- amorphous Si50B44Al6 oxide: r2SCAN+rVV10 (remark: a learned potential made the glass) density 2.076 g/cm³, Young's modulus 46.9 GPa, mean coordination of the cations 3.56, mean bond length 1.533 Å, formation energy -2.79 eV/atom